{"formula": "Sr₃PtAu", "sg": "Cmmm", "xc": "DFT-r2SCAN", "strontium 4d density of states at the Fermi energy per eV per strontium atom": 0.35, "platinum 5d density of states at the Fermi energy per eV per platinum atom": 0.045, "gold 5d density of states at the Fermi energy per eV per gold atom": 0.021}
{"formula": "AcPaMo₂O₈", "sg": "I4̄", "xc": "r2SCAN+U", "E above hull [meV atom⁻¹]": 167, "D_calc [g/cm^3]": 8.02, "formation enthalpy with spin-orbit coupling [eV/atom]": -2.886}
{"formula": "Cs₅Se₃", "sg": "I4/m", "xc": "r2SCAN+rVV10", "⟨q_Bader⟩(Cs) [e]": 0.74, "⟨q_Bader⟩(Se) [e]": -1.23}
{"formula": "La₂Pt₃ZnSi₄", "sg": "P4̄m2", "xc": "DFT-r2SCAN", "DOS at EF [per eV per atom]": 0.34}
{"formula": "SrNi₁₀P₆", "sg": "Pnma", "xc": "DFT-r2SCAN", "calculated bandgap [eV]": 0.00}
{"formula": "FeRhO₄", "sg": "P2₁/c", "xc": "DFT-HSE06", "calculated bandgap [eV]": 0.00}
{"formula": "Sc5Ge4", "sg": "C2/m", "xc": "DFT-r2SCAN", "bulk elastic modulus [GPa]": 90}
{"formula": "MnCoRhGe", "sg": "F4̄3m", "xc": "DFT-r2SCAN", "manganese 3d density of states at the Fermi energy per eV per manganese atom": 0.22, "cobalt 3d density of states at the Fermi energy per eV per cobalt atom": 0.21, "rhodium 4d density of states at the Fermi energy per eV per rhodium atom": 0.30, "germanium 4s density of states at the Fermi energy per eV per germanium atom": 0.023, "germanium 4p density of states at the Fermi energy per eV per germanium atom": 0.19}
{"formula": "Y₆PSe₃S₂", "sg": "C2/m", "xc": "DFT-r2SCAN", "yttrium 4d density of states at the Fermi energy per eV per yttrium atom": 0.63, "phosphorus 3p density of states at the Fermi energy per eV per phosphorus atom": 0.051, "selenium 4p density of states at the Fermi energy per eV per selenium atom": 0.075, "sulfur 3p density of states at the Fermi energy per eV per sulfur atom": 0.049}
{"formula": "K₃Bi₂PuS₆", "sg": "C2/m", "xc": "DFT-HSE06", "calculated bandgap [eV]": 2.72}
{"formula": "CsH2PO4", "sg": "P21/m", "xc": "DFT-r2SCAN", "energy separation between the two highest valence bands [eV]": 0.12}
{"formula": "ZrTi₂Ni₃PdAs₄", "sg": "Pm", "xc": "DFT-r2SCAN", "4d orbital population per Pd atom (occupied states)": 9.1, "occupied Pd 4d band centre relative to EF [eV]": -3.99, "4s orbital population per As atom (occupied states)": 1.6, "occupied As 4s band centre relative to EF [eV]": -12.26, "4p orbital population per As atom (occupied states)": 3.8, "occupied As 4p band centre relative to EF [eV]": -4.42}
{"formula": "Ca₂SnBi₂", "sg": "P6₃/mmc", "xc": "DFT-HSE06", "calculated bandgap [eV]": 0.00}
{"formula": "La₂RhPd₃As₄", "sg": "P4̄m2", "xc": "DFT-r2SCAN", "real dielectric function ε1(633 nm)": 2.2, "imaginary permittivity ε″ at 633 nm": 13}
{"formula": "KTe3O6F", "sg": "R-3", "xc": "DFT-r2SCAN", "2p orbital population per O atom (occupied states)": 5.0, "DOS-weighted average of E − E_VBM over occupied O 2p states [eV]": -2.85, "2p orbital population per F atom (occupied states)": 5.7, "DOS-weighted average of E − E_VBM over occupied F 2p states [eV]": -3.66}
{"formula": "Ti₂Co₃Zn", "sg": "P4/mmm", "xc": "DFT-r2SCAN", "Vzz(Ti) [×10²¹ V/m²]": 1.07, "quadrupole asymmetry parameter for titanium": 0.00, "unsigned quadrupole coupling constant (QCC) of Ti [MHz]": 6.36, "Ti NQR frequency ν_NQR (highest line) [MHz]": 1.36, "Vzz(Zn) [×10²¹ V/m²]": -2.34, "quadrupole asymmetry parameter for zinc": 0.00}
{"formula": "InGeSbO₆", "sg": "P4₂nm", "xc": "r2SCAN shifted to the HSE06 gap", "ordinary refractive index at 589 nm": 1.97, "refractive index nc at 589 nm": 2.04}
{"formula": "CaAgGe2", "sg": "Pnma", "xc": "DFT-r2SCAN", "perceptual lightness L*": 72, "a* coordinate in CIELAB color space": 2, "b* value": -3, "colour coordinate C* (CIELAB)": 4}
{"formula": "Ca₂Pd₂Pt₄P", "sg": "I4/mmm", "xc": "DFT-r2SCAN", "imaginary part of the interband dielectric function at 3 eV": 11, "imaginary part of the interband dielectric function at 5 eV": 6.4}
{"formula": "CoNi", "sg": "P3̄m1", "xc": "DFT-r2SCAN", "volume-normalized absorption cross section of a small nanosphere in water (400–700 nm) [μm²/μm³]": 11, "volume-normalized absorption cross section of a small nanosphere in water (700–1350 nm) [μm²/μm³]": 3.5}
{"formula": "Rb₃AcPu₂O₉", "sg": "P3̄m1", "xc": "DFT-r2SCAN", "volume per atom [Å³/atom]": 17.2}
{"formula": "LaYSc₂Se₄", "sg": "P2/m", "xc": "DFT-r2SCAN", "formation energy [eV/atom]": -1.94}
{"formula": "CaY₂Ni₄Ga₂", "sg": "C2/m", "xc": "DFT-r2SCAN", "free-carrier plasma energy without interband screening [eV]": 3.40, "lowest principal unscreened plasma frequency [eV]": 2.39, "lowest plasmon energy [eV]": 13.40, "Q_LSP (−ε′/ε″) at 633 nm": 0.22, "fraction of incident sunlight absorbed by an opaque specimen [%]": 40, "light transmittance τv of a 10 nm layer [%]": 31}
{"formula": "K₃LaTe₂O₉", "sg": "P6₃/mmc", "xc": "DFT-r2SCAN", "E above hull [meV atom⁻¹]": 0.0, "cohesive energy [eV/atom]": 4.38, "D_calc [g/cm^3]": 4.51, "formation enthalpy with spin-orbit coupling [eV/atom]": -1.933}
{"formula": "VCoIr₂", "sg": "P4/mmm", "xc": "r2SCAN with spin–orbit coupling", "magneto-crystalline anisotropy energy density K_MCA [MJ/m³]": 5.46, "magneto-crystalline anisotropy energy E_MCA [meV per magnetic atom]": 1.8}
{"formula": "PdGa₄", "sg": "P4̄2₁c", "xc": "DFT-r2SCAN", "free-carrier plasma energy without interband screening [eV]": 6.24, "lowest principal unscreened plasma frequency [eV]": 4.82, "lowest plasmon energy [eV]": 13.86, "Q_LSP (−ε′/ε″) at 633 nm": 0.69, "fraction of incident sunlight absorbed by an opaque specimen [%]": 25, "light transmittance τv of a 10 nm layer [%]": 14}
{"formula": "TiNbMo₂", "sg": "Fm3̄m", "xc": "DFT-r2SCAN", "mean Bader atomic volume of titanium [Å³]": 10.3, "mean Bader atomic volume of niobium [Å³]": 15.5, "mean Bader atomic volume of molybdenum [Å³]": 19.5}
{"formula": "MoPd6Cu", "sg": "P4/mmm", "xc": "DFT-r2SCAN", "reflectivity for light of wavelength 450 nm [%]": 69, "reflectivity for light of wavelength 550 nm [%]": 72, "reflectivity for light of wavelength 633 nm [%]": 72, "reflectivity for light of wavelength 650 nm [%]": 72}
{"formula": "La5AgIn4", "sg": "P4/mmm", "xc": "DFT-r2SCAN", "magnetization [T]": 0.009, "spin polarisation at the Fermi level [%]": -1}
{"formula": "Ac₂IrTe", "sg": "R3̄m", "xc": "r2SCAN+rVV10", "volume-normalized absorption cross section of a small nanosphere in water (400–700 nm) [μm²/μm³]": 11, "volume-normalized absorption cross section of a small nanosphere in water (700–1350 nm) [μm²/μm³]": 6.8}
{"formula": "Ca2FeAsO6", "sg": "P4mm", "xc": "DFT-HSE06", "maximum absolute local magnetic moment on Fe (atomic-sphere integration) [μ_B]": 3.81, "maximum absolute local magnetic moment on O (atomic-sphere integration) [μ_B]": 0.25}
{"formula": "LaIr₂Si₂", "sg": "P4/nmm", "xc": "DFT-r2SCAN", "Vzz(La) [×10²¹ V/m²]": 5.59, "quadrupole asymmetry parameter for lanthanum": 0.00, "unsigned quadrupole coupling constant (QCC) of La [MHz]": 27.9, "La NQR frequency ν_NQR (highest line) [MHz]": 5.97}